Computed values

SevenNet-l3i5 (machine-learned potential) gives Ti7NiSi8 in Pm (+2.4% biaxial strain in the (001) plane) an energy relative to the unstrained cell of 12.24 meV/atom and a mean in-plane stress, positive in tension of 5.313 GPa.
PET-OMat-S (machine-learned potential) gives rhombohedral sodium niobium oxide in R3c (+2.4% biaxial strain in the (0001) plane, other dimensions held) an energy relative to the unstrained cell of 10.31 meV/atom and a mean in-plane stress, positive in tension of 4.988 GPa.
PET-OMAD-S (machine-learned potential) predicts that PbGeSSe in Pmn2₁ (+4.5% shear strain between [001] and [100]) has an energy relative to the unstrained cell of 7.891 meV/atom and a shear stress of 2.336 GPa.
PET-OMAD-S (machine-learned potential) predicts that YScSi₂O₇ in C2 (+0.8% biaxial strain in the (100) plane) has an energy relative to the unstrained cell of 0.959 meV/atom and a mean in-plane stress, positive in tension of 1.561 GPa.
PBE gives ordered CsBr₀.₅I₀.₅ in P4/mmm (-1.5% biaxial strain in the (001) plane) an energy relative to the unstrained cell of 1.834 meV/atom and a mean in-plane stress, positive in tension of -0.416 GPa.
optB88-vdW gives Ga₂AlSb₃ in I4̄m2 (+2.25% shear strain between [110] and [001]) an energy relative to the unstrained cell of 1.542 meV/atom and a shear stress of 0.744 GPa.
MACE-MPA-0 (machine-learned potential) predicts that Ag3Cu3Sn2 in Pm (+2% biaxial strain in the (100) plane) has an energy relative to the unstrained cell of 3.605 meV/atom and a mean in-plane stress, positive in tension of 1.676 GPa.
GFN1-xTB (tight binding) predicts that In₅Al₂P₂As₅ in R3m (+2% uniaxial strain along [0001]) has an energy relative to the unstrained cell of 2.120 meV/atom and a uniaxial stress, positive in tension of 1.362 GPa.
SevenNet-l3i5 (machine-learned potential) predicts that Ag2PdSn in Pm (+2% biaxial strain in the (001) plane) has an energy relative to the unstrained cell of 4.526 meV/atom and a mean in-plane stress, positive in tension of 1.965 GPa.
MEAM (force field) predicts that CoFe in Pmm2 (-3% biaxial strain in the (001) plane) has an energy relative to the unstrained cell of 28.40 meV/atom and a mean in-plane stress, positive in tension of -14.12 GPa.
PBEsol gives Ba₂ZrPbO₆ in P4/mmm (+2.4% biaxial strain in the (001) plane) an energy relative to the unstrained cell of 15.47 meV/atom and a mean in-plane stress, positive in tension of 6.526 GPa.
PET-OMat-S (machine-learned potential) predicts that Mo₄Re in C2/m (-1% biaxial strain in the (001) plane) has an energy relative to the unstrained cell of 4.055 meV/atom and a mean in-plane stress, positive in tension of -4.198 GPa.
PET-OMat-S (machine-learned potential) predicts that Ti8CN7 in Cmmm (+3% biaxial strain in the (001) plane, other dimensions held) has an energy relative to the unstrained cell of 32.29 meV/atom and a mean in-plane stress, positive in tension of 16.30 GPa.
PET-OMat-S (machine-learned potential) gives cobalt ferrite in Fd3̄m (-3% biaxial strain in the (001) plane, other dimensions held) an energy relative to the unstrained cell of 22.31 meV/atom and a mean in-plane stress, positive in tension of -11.00 GPa.
rev-vdW-DF2 gives ordered InSe₀.₇₅S₀.₂₅ in P3m1 (+2.25% shear strain between [11-20] and [0001]) an energy relative to the unstrained cell of 0.357 meV/atom and a shear stress of 0.171 GPa.
Stillinger-Weber (force field) gives Zn₇Se₂Te₅ in R3m (-1.6% biaxial strain in the (0001) plane) an energy relative to the unstrained cell of 5.879 meV/atom and a mean in-plane stress, positive in tension of -2.358 GPa.
PET-MAD-S 1.6 (machine-learned potential) gives CoPd₃GeSi₃ in Pm (+2% biaxial strain in the (001) plane, other dimensions held) an energy relative to the unstrained cell of 11.40 meV/atom and a mean in-plane stress, positive in tension of 6.098 GPa.
MACE-MPA-0 (machine-learned potential) predicts that CaZn₂ in P6/mmm (+1% biaxial strain in the (0001) plane) has an energy relative to the unstrained cell of 1.185 meV/atom and a mean in-plane stress, positive in tension of 0.859 GPa.
PET-MAD-S 1.6 (machine-learned potential) predicts that Na₃V₆N₁₁ in P4bm (+3.6% biaxial strain in the (100) plane) has an energy relative to the unstrained cell of 10.89 meV/atom and a mean in-plane stress, positive in tension of 3.473 GPa.
Stillinger-Weber (force field) gives Cd4SSeTe2 in P3m1 (+0.75% biaxial strain in the (0001) plane) an energy relative to the unstrained cell of 0.992 meV/atom and a mean in-plane stress, positive in tension of 0.707 GPa.
r²SCAN predicts that ordered AlP₀.₅As₀.₅ in P4̄m2 (+1.5% shear strain between [001] and [110]) has an energy relative to the unstrained cell of 0.954 meV/atom and a shear stress of 0.940 GPa.
MACE-MPA-0 (machine-learned potential) gives LaRhGe₃ in I4mm (+2.4% biaxial strain in the (110) plane, other dimensions held) an energy relative to the unstrained cell of 15.88 meV/atom and a mean in-plane stress, positive in tension of 4.931 GPa.
MACE-MPA-0 (machine-learned potential) gives B2 ScRu in Pm-3m (-3.6% uniaxial strain along [001]) an energy relative to the unstrained cell of 15.74 meV/atom and a uniaxial stress, positive in tension of -8.433 GPa.
PBE predicts that SnSi7C8 in P3m1 (-1.5% uniaxial strain along [11-20]) has an energy relative to the unstrained cell of 3.330 meV/atom and a uniaxial stress, positive in tension of -6.351 GPa.